Calculated properties

1. FeSb (P63/mmc): AM05 calculated bandgap energy 0.00 eV